Calculated properties

compound; symmetry; theory; formation energy [eV per atom]
cubic RhVGe; F-43m, cubic; r²SCAN; -0.49